Crystal	Case	Method	Remark	Minimum bond distance r_min(Hf–O) [angstrom]	Maximum bond distance r_max(Hf–O) [angstrom]	Hf–F bond length to the adsorbate [angstrom]
a-HfO2 (6.7 OH/nm²)	surface Hf atom (bonded to 6 O, and to F of the adsorbate; 1.8 Å below the adsorbate-free surface's top heavy atom) beside intact adsorbed TiF4, adsorbed at an areal density of 0.84/nm²	r²SCAN+rVV10	one small patch, and a learned potential made the glass; partly dissociated, with a bond stretched by over 18%; a bond of the surface opens	2.02	2.31	2.08